La2ZnO4 [Cmce] by HSE06 → calculated direct gap E_g^dir 3.38 eV, calculated SOC-corrected band gap 3.38 eV
InNbMoO7 [P-3], (0001) surface by band alignment in G0W0 (on r2SCAN's bands) → E_vac − E_VBM at the G0W0 level 10.63 eV, G0W0 electron affinity of the most stable surface 6.70 eV